First-principles data

We ran PBE on Ga₂Al₂SnO₈ (C2/m, monoclinic) and found that its computed E_g is 2.50 eV. When K3NaCu4Mo4N8 (I-4m2) is calculated with LDA, the average DOS within approximately ±0.4 eV of the Fermi level is 0.575 states/eV per atom.